Computed values

## CmIr3P (I4mm)
r2SCAN results
intraband plasma frequency: 3.45 eV
r.m.s. Fermi speed: 3.77 ×10⁵ m/s
bulk resistivity × electron mean free path: 16.9 ×10⁻¹⁶ Ω m²
ω_p,min: 2.70 eV
maximum Drude plasma frequency: 3.77 eV
resistivity × MFP along the best axis: 14.2 ×10⁻¹⁶ Ω m²

## SrCa5Mg6 (Cmmm)
r2SCAN results
Im ε_inter at ħω = 0.5 eV: 14
Im ε_inter at ħω = 0.75 eV: 5.3
Im ε_inter at ħω = 1 eV: 11
Im ε_inter at ħω = 1.25 eV: 11
Im ε_inter at ħω = 1.5 eV: 8.1
Im ε_inter at ħω = 2 eV: 9.3

## CrMg6N5 (P63/mcm)
r2SCAN results
remark: elastically unstable
stiffness matrix element C11: 188 GPa
stiffness matrix element C12: 108 GPa
stiffness matrix element C13: 35.6 GPa
stiffness matrix element C33: 240 GPa
stiffness matrix element C44: -24.6 GPa

## K4Nb2OS10 (Pca21)
r2SCAN+rVV10 results
theoretical smallest direct band-gap energy E_g,dir: 1.77 eV

## AuBr6CsCu (P1)
r2SCAN+rVV10 results
saturation magnetisation μ_0M_s: 0.040 T

## CoCuSi2Zr (I-4m2)
r2SCAN results
logarithmic volume derivative of the magnetic moment: 1.84
bulk modulus: 168 GPa

## Mg2Sc2Zr (I4/mmm)
r2SCAN results
formation energy per atom: -0.04 eV atom⁻¹

## CaReO4Cl·2H2O (Cmcm)
r2SCAN results
stiffness matrix element C11: 63.7 GPa
stiffness matrix element C12: 21.7 GPa
stiffness matrix element C13: 32.6 GPa
stiffness matrix element C22: 52.2 GPa
stiffness matrix element C23: 29.5 GPa
stiffness matrix element C33: 69.1 GPa

## AsNaRbS3 (C2/m)
HSE06 results
theoretical electronic band gap: 2.51 eV

## Ba8Cu8O19 (P1)
r2SCAN results
DOS at the Fermi level: 0.16 per eV per atom

## GdINa2O6 (P21/c)
r2SCAN results
magnitude of the spin contribution to the gadolinium magnetic moment in the presence of SOC: 6.81 Bohr magnetons

## Al2PtRu (P4/mmm)
r2SCAN results
remark: metallic, and in good metals electrons carry most of the heat
electronic thermal conductivity from the Wiedemann–Franz law at 300 K: 240 W/(m·K)
Pugh's ratio B/G: 2.07
longitudinal acoustic velocity: 5.80 km/s
shear wave velocity: 3.14 km/s
average sound velocity: 3.51 km/s
Debye temperature: 437 K
κ_L,min: 1.2 W/(m·K)